## KPb₂SbTe₄ (R3m)
DFT (r2SCAN) results
ion-clamped dielectric constant: 15.34

## InS (R3̄m)
DFT (r2SCAN) results
ion-clamped dielectric constant: 11.09
lowest zone-center optical phonon frequency: -32 cm⁻¹
ω_max(Γ) with LO–TO splitting: 268 cm⁻¹
average In BEC: 3.42 e
largest principal refractive index: 3.71

## KBi2InO6 (R3)
DFT (r2SCAN) results
ion-clamped dielectric constant: 5.64
lowest zone-center optical phonon frequency: 109 cm⁻¹
ω_max(Γ) with LO–TO splitting: 652 cm⁻¹
mean infrared-active phonon frequency: 179 cm⁻¹

## Cs₂PbF₆ (P3̄m1)
hybrid DFT (HSE06) results
ion-clamped dielectric constant: 2.20
lowest zone-center optical phonon frequency: 47 cm⁻¹
ω_max(Γ) with LO–TO splitting: 515 cm⁻¹